Simulation summary

Compound & Symmetry & System & Functional & Remark & Result \\
\hline
Ga2O3 in the amorphous state & - & 15 non-hydroxyl O atoms (those within 4 Å of the defect) at interstitial H (charge -1; as a hydroxyl; nearest metals Ga at 2.4 Å, Ga at 2.5 Å, Ga at 2.7 Å, Ga at 3.3 Å and Ga at 3.3 Å) & r2SCAN meta-GGA & not checked against measurements; a learned potential made the glass; metals trap two of the electrons; includes a lasting rearrangement of the glass; without the cell's charged background, about 0.2 eV higher per unit of positive charge & mean initial-state ΔE_B(O 1s) relative to the same atoms with no defect -0.19 eV \\
β-Si3N4(0001) with 6.0 NH2 and 6.0 NH per nm² & - & band of the Hf-N stretch of NH2 bonded to Hf (one mode per cell) at the reacting site before the step N-HfCl2(NH2)* + NH3 → N-HfCl(NH2)2* + HCl (earlier: HfCl4 binds at N-H and loses Cl as HCl, then NH3 replaces the grafted group's Cl with NH2, releasing HCl), 1.5 nm² cell & r2SCAN+rVV10 & - & average bond length for the stretching mode 2.107 Å; Cartesian harmonic force constant k coupling the two atoms along their bond 11.5 eV/Å² \\
bare Al(111) surface & - & band of the antisymmetric Mo-Cl stretch of Cl bonded to Al and Mo (mixed with the antisymmetric Al-Mo stretch of Mo bonded to four Al and four Cl; Al-Cl stretch of Cl bonded to Al and Mo; one mode per cell) at the reacting site after the step MoCl5 → MoCl4* + Cl*, 1.1 nm² cell & r2SCAN+rVV10 & such values missed their lab check in r2SCAN+rVV10; the product may have lower forms & vibrational frequency in the harmonic approximation 324 1/cm \\
subsurface interstitial N under the stepped Rh(211) surface & - & the most weakly bound atom of an adsorbed layer of 5.6 N atoms/nm² (4 per cell), with the others left on the surface, most stable site up to 2.15 Å deep & BEEF-vdW on rescaled rev-vdW-DF2 geometries & the same calculation in rev-vdW-DF2 missed its lab check on pure metals; reference state: metastable, as a structure with two adatoms bonded lies lower & energy with respect to surface-adsorbed N 0.62 eV \\
transition state for protolytic elimination of HF from ZrF4 + HN(CH3)2 to form Zr(N(CH3)2)F3 in the gas phase & - & singlet path & ωB97X-D3(BJ) & - & r_H–F (forming bond) 0.94 Å; BO_Mayer(H–F) of the forming bond 0.92 \\
IGZO & P2/m & lithium atom occupying a zinc lattice site neighboring a fluorine interstitial, with its cations ordered, net spin 1 μB at charge -1 and 0 μB at charge -2 & HSE06 hybrid DFT & the pair isn't bound at some charges; such energies were too low in their lab check & vertical optical ionization energy, electron to the conduction band, initial charge state -2 2.55 eV; E_em^vert (h⁺ capture, initial q = -2) 0.47 eV \\
zincblende ZnO with 8.33% La and 4.17% charge-compensating vacancies on the cation sublattice & - & stress-free, one quasi-random Zn42La4O48 cell & HSE06 on r2SCAN+rVV10 geometries & not checked against measurements & relative energy with respect to the wurtzite phase 8.2 meV per formula unit \\
amorphous gallium-zinc oxide (2:1 Ga:Zn) & - & O atom (bonded to 2 Ga and 1 Zn at 1.85 to 1.94 Å), defect-free, quenched sample 4 & LAK on r2SCAN geometries & such values missed their lab check; a learned potential made the glass & nuclear quadrupole coupling constant C_Q of ¹⁷O 5.32 MHz \\
non-crystalline In–Ga–Zn oxide with [In]:[Ga]:[Zn] = 2:3:1 & - & O atom (bonded to 2 In and 2 Ga at 1.87 to 2.47 Å), defect-free, quenched sample 8 & r2SCAN with semicore states & such values missed their lab check; a learned potential made the glass & nuclear quadrupole coupling constant C_Q of ¹⁷O -3.81 MHz \\
dicobalt silicide & Pnma & random distribution of interstitial oxygen, 3.1 per 100 lattice sites, begun with parallel moments, atoms at rest, averaged over directions & LDA + Kubo-Greenwood on PBEsol geometries & not checked against measurements; may be somewhat high, as the method gives the perfect crystal a resistivity too; unreliable and perhaps mostly an artifact, as the method gives even the perfect crystal a sizable resistivity; the host has few or slow carriers, so it may be off severalfold; any ferromagnetism of this host is weak, and may not be real & spin-resolved residual resistivity for spin aligned with the starting magnetization 210 μΩ-cm; spin-resolved residual resistivity for spin opposite to the starting magnetization 330 μΩ-cm \\
reaction of adsorbed Si2H6 with adsorbed Cl to give adsorbed SiH3SiH2 and adsorbed HCl on Ru(0001) pre-covered with 5.9 Cl atoms per nm² & - & 1.02 nm² cell & harmonic transition-state theory on r2SCAN+rVV10//rev-vdW-DF2 & the same calculation in rev-vdW-DF2 missed its lab check on clean surfaces' barriers; an adsorbate has partly split; it may split as it lands; the barrier may be too high, as the path starts above the reactants' lowest state; a lower path, on which other bonds change too, may exist; the barrier may be too low, as DFT didn't follow the whole path & log10 of the forward rate coefficient in s⁻¹ per surface site at 200 °C, for unit coverages of the reactants -8.1; log10 of the forward rate coefficient in s⁻¹ per surface site at 300 °C, for unit coverages of the reactants -4.4; log10 of the forward rate coefficient in s⁻¹ per surface site at 400 °C, for unit coverages of the reactants -1.8 \\
antiferrodistortive STO & - & manganese atom occupying a titanium lattice site, net spin 3 μB at charge 0 and 4 μB at charge -1 & DD-r2SCAN & depends on the cell's size; may include a distortion of the host itself; such barriers missed their lab check, and real ones can be far lower & classical electron capture barrier at charge 0 from the configuration coordinate diagram 0.00 eV; Marcus barrier for electron capture in charge state 0 0.00 eV; classical activation energy for hole capture at charge -1, from the CC diagram 0.29 eV; Marcus barrier for valence-band hole capture by the -1 charge state 0.18 eV \\
surface reaction RhCl(CO)2(ads) → Rh(CO)2(ads) + Cl(ads) on Al/Rh-terminated RhAl(110) with 15.8 Rh adatoms per nm² & - & 1.01 nm² cell & harmonic transition-state theory on RPBE//rev-vdW-DF2 & may be too fast, as any rise to the separated fragments isn't counted & log10 of the reactive uptake coefficient per gas-surface collision at T = 300 °C 0.0 \\
amorphous In-Ga-Zn oxide (In:Ga:Zn = 5:1:3) & - & hydroxyl's O at interstitial H (charge +1) & r2SCAN with a full core hole & such values missed their lab check; a learned potential made the glass; some sites aren't minima in HSE06; some sites include a lasting rearrangement of the glass & E_onset(defect) − E_onset(defect-free) for the O K edge of the same atom, averaged over 25 sites 1.83 eV; edge-onset shift ΔE in the O K-edge absorption spectrum versus the same atom in the defect-free host, lowest of 25 sites 1.39 eV; ΔE_onset (O K-edge XAS, same atom with defect minus without, max over 25 sites) 2.26 eV; 1σ spread in the O K-edge onset shift across 25 sites 0.26 eV; O K-edge XAS onset shift vs. the same atom without the defect (mean of the 8 sites with 2 In and 1 Zn nearest neighbors) 1.92 eV; O K-edge XANES onset-energy shift relative to the defect-free host at the same atom, averaged over the 7 sites coordinated by 3 In 1.70 eV \\
initially bare Ag(100), after adsorbing 24.1 F per nm² & - & removal of one surface atom as Ag(g), 1.33 nm² cell & RPBE//r2SCAN+rVV10 & not checked against measurements; a rebuilt layer, which a real surface needn't reach; an upper bound & minimum removal energy over the sites sampled, any ligands coming from the surface 2.16 eV \\
rutile GeO2 & P42/mnm & Tc on Ge's site, charge +2, spin 1/2, about D2h symmetry, nucleus: Tc with 6 O at 1.88 Å, part of the defect and with the most spin & HSE06 hybrid DFT & transition-metal guests' couplings missed their lab check; the orbital term is left out, and may be large & a_iso for technetium-99 -251 MHz; ⁹⁹Tc dipolar hyperfine constant b (A∥ = a + 2b) -136 MHz \\
amorphous gallium-zinc oxide (1:1 Ga:Zn) & - & Ga atom (bonded to 4 O; 3.56 Å from the defect) at an O vacancy (charge 0; the missing O was bonded to 2 Ga and 1 Zn; nearest metals Ga at 1.4 Å, Zn at 1.9 Å, Ga at 2.0 Å, Ga at 3.3 Å and Ga at 3.4 Å) & HSE06 on r2SCAN geometries & such values missed their lab check; a learned potential made the glass; the sign means little, as η is near 1 & C_Q(⁷¹Ga) -15.2 MHz \\
bilayer of WSiGeN4 (N-Si-N-W-N-Ge-N from the bottom) in AbBcBbA BaAcAaB stacking & - & sites lettered from the bottom, anions in capitals & DFT-LDA & not checked against measurements & E_v vs. top-surface vacuum level -5.670 eV; E_CBM w.r.t. the vacuum above the top surface -4.619 eV \\
aluminum-doped tetragonal ZrO2 (P42/nmc) with a dopant cation fraction of 6.25%, compensating oxygen vacancies at a site fraction of 1.56% and the dopants filling neighboring cation planes one by one along the polar phase's c direction & - & stress-free, Zr30Al2O63 cell & r2SCAN meta-GGA & not checked against measurements & shortest lattice parameter of the pseudocubic cell 5.076 Å; intermediate-length cell edge in the pseudocubic setting 5.078 Å; largest pseudocubic lattice parameter 5.210 Å \\
the reaction HCl* → Cl* + H* on Ru/Si-terminated CsCl-type RuSi(110) precovered with 6.2 P per nm² & - & 0.97 nm² cell & harmonic transition-state theory on optB88-vdW//rev-vdW-DF2 & the same calculation in rev-vdW-DF2 missed its lab check on clean surfaces' barriers & base-10 logarithm of the forward reaction rate constant in s⁻¹ at 200 °C 9.6; base-10 logarithm of the forward reaction rate constant in s⁻¹ at 300 °C 9.9; base-10 logarithm of the forward reaction rate constant in s⁻¹ at 400 °C 10.1; log10 of the reactive uptake coefficient per gas-surface collision at T = 300 °C -1.8 \\
clean (010) face of orthorhombic NiSi (Pnma, shortest axis b) & - & C atom (bonded to 3 C and N; C-C 1.52 to 1.53 Å, C-N 1.53 Å) of intact adsorbed SiH2(NHtBu)2, coverage 0.44 per nm² & r2SCAN ΔSCF on r2SCAN+rVV10 geometries & its lab check passed, but had no case like this; the thin slab distorts; the surface is metastable, as it has a lower form & C 1s binding energy (referenced to the Fermi level, calibrated to one measured line) 286.66 eV \\
the reaction W(CH3)6* → W(CH2)(CH3)5* + H* on Si-terminated tetragonal WSi2(112) precovered with 6.4 Cl per nm² & - & 1.24 nm² cell & r2SCAN+rVV10//rev-vdW-DF2 & the same calculation in rev-vdW-DF2 missed its lab check on clean surfaces' barriers; the surface itself rearranges; an adsorbed state may be short-lived; only a state on top of the layer, and a chemisorbed one may have been missed; the layer has a lower arrangement that the search missed; the layer rearranges into a higher form than its reference, and a lower one may exist; may include a further rebuilding of the surface; only an estimate, as no saddle converged & energy barrier for the surface reaction from the adsorbed initial state 1.12 eV \\
Ni atom inserted into amorphous ZrSiO4 & - & mean over cells' lowest sites & DD-PBE0 on r2SCAN geometries & not checked against measurements; a learned potential made the glass & (2+/1+) thermodynamic transition level above the valence band edge 4.25 eV; (1+/0) thermodynamic transition level above the valence band edge 5.29 eV \\
In2O3(111) (bixbyite, hydroxylated, bridging OH: 3.4 nm⁻²) & - & O atom (in C2H6InO3; bonded to H and O; donating an H bond to O) of the adsorbed product of the step O-InMe2* + O3 → O-InMe(CH2-OOOH)* (earlier: InMe3 binds at O-H and loses Me as CH4), coverage 0.56 per nm² & r2SCAN on r2SCAN+rVV10 geometries & the product may have lower forms & ground-state q_Bader(O) -0.65 e \\
otherwise H-covered Ge(001)-2×1 & - & reaction SiH3Cl(g) → SiH3* + Cl* (dissociative adsorption; SiH3 goes to the Ge atom and Cl to the Sn atom) at the two atoms of one dimer (bare Ge and bare Sn), 2.56 nm² cell & transition-state theory on rev-vdW-DF2//r2SCAN+rVV10 & r2SCAN+rVV10 missed its lab check on barriers; a lower path may exist & log10 of the number of barrier crossings per second per free site from the gas at 1 Torr, 300 °C -1.5; log10 of the number of barrier crossings per second per free site from the gas at 1 Torr, 400 °C -0.9; log10 of the number of barrier crossings per second per free site from the gas at 1 Torr, 500 °C -0.5; log10 k (s⁻¹) for barrier crossing from the adsorbed state, 300 °C 6.0; log10 k (s⁻¹) for barrier crossing from the adsorbed state, 400 °C 7.0; log10 k (s⁻¹) for barrier crossing from the adsorbed state, 500 °C 7.7 \\
Si(110) with a monolayer of H (one on each outermost Si atom) & - & etch step (*Si)(*SiH)2Si(OH) + HF(g) → (*SiH)2SiF(OH) + *SiH (HF breaking the Si-Si back bond), 1.25 nm² cell & HSE06-D3(BJ)//r2SCAN+rVV10 & not checked against measurements & binding energy of the reactant to the surface (negative if bound) -0.43 eV; product energy relative to the separated reactants -0.73 eV \\
single Pb adatom on the Os(0001) surface & - & - & r2SCAN+rVV10 & - & closest Os separation at the energetically most favourable adsorption site 2.87 Å; z_ad − z_top(clean) at the lowest-energy site 2.37 Å; Bader charge at the most stable site 0.48 e; unsigned Hirshfeld spin moment of the adatom in its ground-state adsorption site 0.00 μ_B; E_hcp − E_fcc -0.057 eV \\
Ge(100)-(2×1) with every dimer capped by one OH and one H, the OH groups aligned on one side of the row & - & C atom (in C6H18N3Ti; bonded to 3 H and N; one of 6 alike) of the adsorbed product of the step O-H* + Ti(NMe2)4 → O-Ti(NMe2)3* + HNMe2, coverage 0.78 per nm² & r2SCAN+rVV10 & the product may have lower forms & C–H bond length 1.10 Å; C–N bond length 1.45 Å; perpendicular height above the outermost heavy atom of the adsorbate-free substrate 1.1 Å \\
an extra Ge atom in amorphous Ti37Al27C36 & - & relaxed from the largest voids, mean over sites & PBEsol on r2SCAN geometries & not checked against measurements; a learned potential made the glass; an estimate, as the glass settled further at some sites & dissolution energy relative to bulk Ge 0.33 eV \\
Al(EtCp)Cl2 adsorbed on Al/Ru-terminated RuAl(110) & - & - & r2SCAN+rVV10//rev-vdW-DF2 & the same calculation in rev-vdW-DF2 missed its lab check; an adsorbate's ring lies on the surface, and has nearly left its metal; the slab's lower magnetic state isn't used & surface binding energy of the adsorbate, E_b (negative if bound) -3.70 eV; E_form using solid Al and CH4, HCl and H2 gases as references 1.75 eV \\
non-crystalline In–Ga–Zn oxide with [In]:[Ga]:[Zn] = 10:1:1 & - & O atom (neighbours Zn at 1.88 Å (which has 3 O), In at 2.18 Å (5 O), In at 2.29 Å (6 O), In at 2.36 Å (6 O); 2.85 Å from the defect) at an O vacancy (charge +2; the missing O was bonded to 2 In and 1 Zn; nearest metals In at 2.4 Å, Zn at 2.5 Å, In at 2.6 Å, In at 3.3 Å and In at 3.6 Å) & HSE06 on r2SCAN geometries & such values missed their lab check; a learned potential made the glass; the structure isn't a minimum in HSE06; includes a lasting rearrangement of the glass; the sign means little, as η is near 1 & nuclear quadrupole coupling constant C_Q of ¹⁷O -1.56 MHz; asymmetry parameter η of the electric field gradient tensor 0.86 \\
pristine Cu(111) & - & C atom (bonded to 2 H, N and C; one of 4 alike) of intact adsorbed Zr(NEtMe)4, coverage 0.67 per nm² & r2SCAN ΔSCF on r2SCAN+rVV10 geometries & its lab check passed, but had no case like this & C 1s binding energy (referenced to the Fermi level, calibrated to one measured line) 285.58 eV \\